Calculated properties

Compound, Case, Theory, Remark, Quadrupole coupling C_Q of ¹⁷O [MHz]
a-InGaZnO4 (cooling rate 3 K/ps), "O atom (bonded to 1 In and 2 Ga at 1.84 to 2.09 Å), defect-free, quenched sample 7", HSE06 on r2SCAN geometries, such values missed their lab check; a learned potential made the glass, 6.10